At the LDA level, TaGa2Ag (space group Fmmm) (remark: doubtful: it includes the strain energy of another functional's geometry) shows a ΔH_mix relative to TaGa₃ (I4/mmm) and TaAg₃ (I4/mmm) of 226.8 meV atom⁻¹.